| Compound | Symmetry | Case | Method | Remark | Result |
|---|---|---|---|---|---|
| AsB₂N | Cm, #8 | - | AM05 | doubtful: it includes the strain energy of another functional's geometry | alloy formation enthalpy from the P63mc parent compounds BAs and BN 500.2 meV/atom |
| CrSi₂ | I4/mmm, #139 | - | PW91 | doubtful | DOS near E_F (about ±0.2 eV) 0.098 states/eV per atom |
| coloradoite (HgTe) | - | Sb incorporated on the Te sublattice (Sb(Te)), 6.25% Sb doping | DFT (PBE) | - | unit-cell edge length a 6.646 Å; doped-site bond distance d_avg, averaged over the 4 nearest neighbours 2.767 Å; ΔV_atom/V_atom -0.455 % |
| hcp Pd (0001) surface | - | 11.4 Å thin film | DFT (PBE) | - | DOS near E_F (about ±0.2 eV) 2.402 states/eV per atom |
| Zn2SO | P4/mmm | (110) surface, 9.5 Å film | DFT (PBE) | - | electron affinity χ 4.8 eV |
| AlCV₂ MAX phase | - | P incorporated on the C sublattice (P(C)), 1 out of 8 | DFT (LDA) | doubtful: it includes the strain energy of another functional's geometry | substitution energy E_sub 1.9 eV |
| Sr3CaSi8 | R32 | - | SCAN | - | theoretical highest occupied to lowest unoccupied eigenvalue gap 0.000 eV |
| Ba2Sr2Hf3ZrO12 | P4mm | - | DFT (PBE) | doubtful: it includes the strain energy of another functional's geometry | ΔE_f -3.5 eV/atom |